Computed values

Compound	Symmetry	System	Method	Remark	Result
Zr3Mn3Co3Si2Ge	Imm2, no. 44	-	HSE06	doubtful: it includes the strain energy of another functional's geometry	alloy formation enthalpy from the F-43m parent compounds ZrMnCoGe and ZrMnCoSi 0.729 meV/atom
Sc2RuIr intermetallic	P4/mmm, no. 123	on the lattice of Sc2RuNi	r²SCAN+rVV10	doubtful	D(E) averaged from about 0.2 eV below to about 0.2 eV above E_F 0.349 states/eV per atom